First-principles data

compound & symmetry & system & method & result \\
\hline
RuFeSi & Cmcm & - & GGA-PBEsol & bulk modulus 232 GPa \\
ScRbO$_{2}$ & - & (110) slab, about 10 Å thick (on the ordered crystal's own axes), with Cs for the outermost Rb & GGA-PBEsol & calculated smallest direct gap 2.670 eV \\